Calculated properties

LiAgGeO₂ (space group P2₁/c, no. 14); r2SCAN meta-GGA; magnetic moment per atom 0.00 μB/atom